Simulation summary

Q: What does LDA give for monoclinic ordered Sc0.8Al0.2N in C2/m, monoclinic (remark: doubtful: it includes the strain energy of another functional's geometry)?
A: The formation energy is -2.18 eV/atom.

Q: What does PBEsol give for a (101) slab of RbInTe2 (about 8 Å thick, with Cs for the outermost Rb)?
A: The ionization energy is 4.43 eV.

Task: estimate the PBE result for orthorhombic Ta2NbN5 in Cmc2_1, orthorhombic (remark: doubtful: it includes the strain energy of another functional's geometry).
Answer: energy of mixing from Ta3N5 and Nb3N5 in the Cmcm structure -0.773 meV/atom

Task: estimate the PBE+D3(BJ) result for a (100) slab of tetragonal LaOCl (4.1 Å film).
Answer: electron affinity 2.20 eV

Task: estimate the PET-OMat-S (machine-learned potential) result for monoclinic PdRuIrNiSi8 in P2/m, monoclinic.
Answer: bulk modulus 152 GPa

Q: What does PET-OMat-S (machine-learned potential) give for cubic Ti3Fe5 in Im-3m, cubic?
A: The shear modulus (Hill average) is 88.19 GPa, the Young's modulus (Hill average) is 224.5 GPa, the elastic constant C11 is 287.4 GPa, the elastic constant C12 is 103.7 GPa, the elastic constant C44 is 85.84 GPa and the Poisson's ratio (Hill average) is 0.273.

Q: What does LDA give for the (10-10) surface of Ta2N in P-3m1 (8.1 Å film)?
A: The work function is 4.23 eV.

Q: What does r2SCAN+rVV10 give for MgCd2ZnS2O2 in Amm2?
A: The hole mass (harmonic mean over directions) is 0.515 m_e, the shear modulus (Hill average) is 15.66 GPa, the Young's modulus (Hill average) is 44.08 GPa, the highest zone-centre vibration of the computed cell is 557.4 cm⁻¹, the Poisson's ratio (Hill average) is 0.408 and the longitudinal speed of sound in a polycrystal is 4.698 km/s.